Task: estimate the PBEsol result for Cs2SrHgCl6 in Fm-3m.
Answer: arithmetic mean of the Voigt and Reuss shear moduli 8.78 GPa, Hill Young's modulus E_H 23.85 GPa, elastic stiffness c11 46.53 GPa, elastic stiffness c12 18.66 GPa and elastic stiffness c44 6.39 GPa

Task: estimate the SevenNet-l3i5 (machine-learned potential) result for orthorhombic AuCuNi4Sn2 in Amm2.
Answer: arithmetic mean of the Voigt and Reuss shear moduli 30.04 GPa, Hill Young's modulus E_H 84.07 GPa, ν_H 0.400, v_L (polycrystal) 4.099 km s⁻¹, polycrystalline transverse sound velocity 1.677 km s⁻¹ and elastic-constant Debye temperature T_D 233.1 K

Task: estimate the PET-OMat-S+D3(BJ) (machine-learned potential) result for hexagonal LaO3Sc in P-6m2.
Answer: arithmetic mean of the Voigt and Reuss shear moduli 35.54 GPa, Hill Young's modulus E_H 96.31 GPa, elastic stiffness c11 151.0 GPa, elastic stiffness c12 100.3 GPa, elastic stiffness c13 47.39 GPa and elastic stiffness c33 326.2 GPa

Q: What does PET-OMAD-S (machine-learned potential) give for orthorhombic AlMgS4Sc in Imma?
A: The arithmetic mean of the Voigt and Reuss shear moduli is 38.79 GPa, the Hill Young's modulus E_H is 100.5 GPa, the ν_H is 0.295, the v_L (polycrystal) is 7.016 km s⁻¹, the polycrystalline transverse sound velocity is 3.785 km s⁻¹ and the elastic-constant Debye temperature T_D is 466.0 K.

Q: What does PET-OMAD-S (machine-learned potential) give for tetragonal AlIn2NSb2 in I-4m2 (remark: doubtful: the cell is unstable against strain in DFT)?
A: The arithmetic mean of the Voigt and Reuss shear moduli is 23.36 GPa, the Hill Young's modulus E_H is 62.42 GPa, the elastic stiffness c11 is 94.62 GPa, the elastic stiffness c12 is 46.07 GPa, the elastic stiffness c13 is 52.09 GPa and the elastic stiffness c33 is 82.63 GPa.

Q: What does PET-MAD-S 1.6 (machine-learned potential) give for trigonal CdPb2S2Se in P3m1?
A: The arithmetic mean of the Voigt and Reuss shear moduli is 22.15 GPa, the Hill Young's modulus E_H is 59.14 GPa, the elastic stiffness c11 is 84.20 GPa, the elastic stiffness c12 is 47.80 GPa, the elastic stiffness c13 is 46.91 GPa and the elastic stiffness c33 is 86.86 GPa.

Q: What does SevenNet-0 (machine-learned potential) give for KLaSe2 in P63/mmc?
A: The arithmetic mean of the Voigt and Reuss shear moduli is 15.62 GPa, the Hill Young's modulus E_H is 40.16 GPa, the elastic stiffness c11 is 55.51 GPa, the elastic stiffness c12 is 21.96 GPa, the elastic stiffness c13 is 19.43 GPa and the elastic stiffness c33 is 48.98 GPa.

Task: estimate the SevenNet-l3i5 (machine-learned potential) result for LiNiTe2 in R-3m.
Answer: arithmetic mean of the Voigt and Reuss shear moduli 13.83 GPa, Hill Young's modulus E_H 37.18 GPa, elastic stiffness c11 67.32 GPa, elastic stiffness c12 33.40 GPa, elastic stiffness c13 30.48 GPa and elastic stiffness c33 44.58 GPa

Task: estimate the SevenNet-l3i5 (machine-learned potential) result for orthorhombic Al2CoGa in Cmcm.
Answer: arithmetic mean of the Voigt and Reuss shear moduli 28.89 GPa, Hill Young's modulus E_H 78.90 GPa, ν_H 0.365, v_L (polycrystal) 5.085 km s⁻¹, polycrystalline transverse sound velocity 2.341 km s⁻¹ and elastic-constant Debye temperature T_D 322.9 K

Q: What does PET-OMat-S (machine-learned potential) give for monoclinic N2Ti3Zn2Zr in Pm?
A: The arithmetic mean of the Voigt and Reuss shear moduli is 75.70 GPa, the Hill Young's modulus E_H is 188.4 GPa, the Γ-point frequency of the computational cell's topmost phonon branch is 585.5 cm^-1, the alloy formation enthalpy from the R-3m parent compounds Ti2ZnN and Zr2ZnN is 22.62 meV/atom, the ν_H is 0.245 and the v_L (polycrystal) is 6.192 km s⁻¹.

Q: What does rVV10 give for orthorhombic AlB2Ga2N5 in Imm2?
A: The arithmetic mean of the Voigt and Reuss shear moduli is 142.4 GPa, the Hill Young's modulus E_H is 352.4 GPa, the ν_H is 0.237, the empirical Vickers hardness estimate is 21.50 GPa and the v_L (polycrystal) is 9.374 km s⁻¹.

Task: estimate the PET-OMAD-S+D3(BJ) (machine-learned potential) result for rhombohedral HS2Ta in R3m.
Answer: arithmetic mean of the Voigt and Reuss shear moduli 42.47 GPa, Hill Young's modulus E_H 105.7 GPa, elastic stiffness c11 237.7 GPa, elastic stiffness c12 70.84 GPa, elastic stiffness c13 16.89 GPa and elastic stiffness c33 68.74 GPa

Task: estimate the PBEsol result for Mg3GeO in Pm-3m.
Answer: arithmetic mean of the Voigt and Reuss shear moduli 60.31 GPa, Hill Young's modulus E_H 144.8 GPa, elastic stiffness c11 160.0 GPa, elastic stiffness c12 40.72 GPa, elastic stiffness c44 60.76 GPa and ν_H 0.200

Q: What does PBEsol give for trigonal CdO6SeTi in P312?
A: The arithmetic mean of the Voigt and Reuss shear moduli is 48.84 GPa, the Hill Young's modulus E_H is 130.2 GPa, the elastic stiffness c11 is 271.6 GPa, the elastic stiffness c12 is 148.1 GPa and the elastic stiffness c13 is 70.64 GPa.

Q: What does PBEsol give for Cs2Na3LiAsP in Pm?
A: The arithmetic mean of the Voigt and Reuss shear moduli is 5.77 GPa, the Hill Young's modulus E_H is 15.46 GPa, the Γ-point frequency of the computational cell's topmost phonon branch is 297.3 cm^-1, the alloy formation enthalpy from the Pm parent compounds Cs2Na3LiAs2 and Cs2Na3LiP2 is 2.461 meV/atom, the ν_H is 0.339 and the v_L (polycrystal) is 2.786 km s⁻¹.

Q: What does MACE-MPA-0 (machine-learned potential) give for MgCu4S3Te2 in R3m?
A: The arithmetic mean of the Voigt and Reuss shear moduli is 11.73 GPa, the Hill Young's modulus E_H is 32.88 GPa, the elastic stiffness c11 is 69.28 GPa, the elastic stiffness c12 is 48.40 GPa, the elastic stiffness c13 is 40.60 GPa and the elastic stiffness c33 is 114.2 GPa.

Task: estimate the PET-OMAD-S (machine-learned potential) result for orthorhombic CaO2Zn in Pnma.
Answer: arithmetic mean of the Voigt and Reuss shear moduli 59.90 GPa, Hill Young's modulus E_H 151.9 GPa, Γ-point frequency of the computational cell's topmost phonon branch 603.2 cm^-1, ν_H 0.268, v_L (polycrystal) 6.235 km s⁻¹ and polycrystalline transverse sound velocity 3.510 km s⁻¹

Task: estimate the PBEsol result for monoclinic As2Ba in C2/c.
Answer: arithmetic mean of the Voigt and Reuss shear moduli 19.80 GPa, Hill Young's modulus E_H 52.13 GPa, ν_H 0.317, v_L (polycrystal) 3.574 km s⁻¹, polycrystalline transverse sound velocity 1.851 km s⁻¹ and elastic-constant Debye temperature T_D 204.3 K

Task: estimate the SevenNet-l3i5 (machine-learned potential) result for trigonal AuCa2Zn6 in P-3m1.
Answer: arithmetic mean of the Voigt and Reuss shear moduli 11.45 GPa, Hill Young's modulus E_H 32.24 GPa, elastic stiffness c11 69.31 GPa, elastic stiffness c12 45.56 GPa, elastic stiffness c13 54.89 GPa and elastic stiffness c33 77.47 GPa

Task: estimate the PET-OMAD-S (machine-learned potential) result for tetragonal Al2CuRh in P4/mmm.
Answer: arithmetic mean of the Voigt and Reuss shear moduli 64.03 GPa, Hill Young's modulus E_H 168.6 GPa, ν_H 0.317, v_L (polycrystal) 5.821 km s⁻¹, polycrystalline transverse sound velocity 3.015 km s⁻¹ and elastic-constant Debye temperature T_D 427.4 K

Q: What does PET-OMAD-S+D3(BJ) (machine-learned potential) give for monoclinic SSe3Si2 in Cm (remark: doubtful: it relaxed to a cell whose proportions differ from the given one's by over 8%)?
A: The arithmetic mean of the Voigt and Reuss shear moduli is 12.19 GPa, the Hill Young's modulus E_H is 30.39 GPa and the ν_H is 0.246.

Q: What does PBEsol give for SiSn in Pmma?
A: The arithmetic mean of the Voigt and Reuss shear moduli is 32.81 GPa, the Hill Young's modulus E_H is 83.27 GPa, the ν_H is 0.269, the empirical Vickers hardness estimate is 4.954 GPa, the v_L (polycrystal) is 4.768 km s⁻¹ and the polycrystalline transverse sound velocity is 2.680 km s⁻¹.

Q: What does PBEsol give for monoclinic In2O7Si2 in C2/m?
A: The arithmetic mean of the Voigt and Reuss shear moduli is 63.28 GPa, the Hill Young's modulus E_H is 167.9 GPa, the ν_H is 0.327, the v_L (polycrystal) is 7.027 km s⁻¹, the polycrystalline transverse sound velocity is 3.564 km s⁻¹ and the elastic-constant Debye temperature T_D is 518.7 K.

Task: estimate the PET-OMAD-S (machine-learned potential) result for rhombohedral AlInSe2 in R3m.
Answer: arithmetic mean of the Voigt and Reuss shear moduli 25.44 GPa, Hill Young's modulus E_H 65.18 GPa, elastic stiffness c11 85.43 GPa, elastic stiffness c12 34.83 GPa, elastic stiffness c13 28.59 GPa and elastic stiffness c33 91.31 GPa

Task: estimate the r²SCAN result for hexagonal PV in P-6m2.
Answer: arithmetic mean of the Voigt and Reuss shear moduli 114.3 GPa, Hill Young's modulus E_H 283.0 GPa, elastic stiffness c11 254.7 GPa, elastic stiffness c12 93.12 GPa, elastic stiffness c13 153.0 GPa and elastic stiffness c33 387.1 GPa

Q: What does PET-OMat-S (machine-learned potential) give for monoclinic AgAu4In in C2/m?
A: The arithmetic mean of the Voigt and Reuss shear moduli is 14.81 GPa, the Hill Young's modulus E_H is 42.49 GPa, the ν_H is 0.434, the v_L (polycrystal) is 2.910 km s⁻¹, the polycrystalline transverse sound velocity is 0.991 km s⁻¹ and the elastic-constant Debye temperature T_D is 126.8 K.

Task: estimate the SevenNet-l3i5 (machine-learned potential) result for CsRbHOBr in Cm.
Answer: arithmetic mean of the Voigt and Reuss shear moduli 4.23 GPa, Hill Young's modulus E_H 11.07 GPa, ν_H 0.307, v_L (polycrystal) 2.130 km s⁻¹, polycrystalline transverse sound velocity 1.123 km s⁻¹ and elastic-constant Debye temperature T_D 118.8 K

Q: What does SevenNet-0 (machine-learned potential) give for tetragonal AsCuGaPd4 in P4/mmm?
A: The arithmetic mean of the Voigt and Reuss shear moduli is 28.30 GPa, the Hill Young's modulus E_H is 79.56 GPa, the elastic stiffness c11 is 171.5 GPa, the elastic stiffness c12 is 116.4 GPa, the elastic stiffness c13 is 130.4 GPa and the elastic stiffness c33 is 168.6 GPa.

Q: What does PET-MAD-S 1.6 (machine-learned potential) give for orthorhombic MoPt4V in Pmmm?
A: The arithmetic mean of the Voigt and Reuss shear moduli is 113.7 GPa, the Hill Young's modulus E_H is 292.9 GPa, the ν_H is 0.288, the v_L (polycrystal) is 4.696 km s⁻¹, the polycrystalline transverse sound velocity is 2.561 km s⁻¹ and the elastic-constant Debye temperature T_D is 346.3 K.

Q: What does MACE-MPA-0 (machine-learned potential) give for rhombohedral CMgZr2 in R3m?
A: The arithmetic mean of the Voigt and Reuss shear moduli is 31.37 GPa, the Hill Young's modulus E_H is 82.17 GPa, the elastic stiffness c11 is 157.0 GPa, the elastic stiffness c12 is 85.47 GPa, the elastic stiffness c13 is 33.73 GPa and the elastic stiffness c33 is 84.53 GPa.

Q: What does SevenNet-0 (machine-learned potential) give for L12 Cu3Fe (remark: not the ground state)?
A: The arithmetic mean of the Voigt and Reuss shear moduli is 38.53 GPa, the Hill Young's modulus E_H is 105.6 GPa, the elastic stiffness c11 is 162.7 GPa, the elastic stiffness c12 is 121.1 GPa, the elastic stiffness c44 is 58.12 GPa and the ν_H is 0.370.

Task: estimate the PET-OMat-S+D3(BJ) (machine-learned potential) result for trigonal Br3Cl3Na2Th in P31m.
Answer: arithmetic mean of the Voigt and Reuss shear moduli 6.30 GPa, Hill Young's modulus E_H 16.12 GPa, Γ-point frequency of the computational cell's topmost phonon branch 262.9 cm^-1, alloy formation enthalpy from the P-31m parent compounds Na2ThBr6 and Na2ThCl6 0.339 meV/atom and ν_H 0.279